Calculated properties

crystal  space group  case  method  distance from Sc to its nearest atom (at the core, charge 0) [Å]  Löwdin charge of Sc (at the core, charge 0) [e]  distance of its best site from the core's centre (charge 0) [Å]  excess Voronoi volume of its best site in the clean core (charge 0) [%]
AlN  P63mc  Sc on Al's site at the threading screw (c-type) dislocation, Burgers vector [0001], line along [0001], lowest core structure found, one defect per 10.0 Å of line  r2SCAN  2.17  1.34  1.9  18.8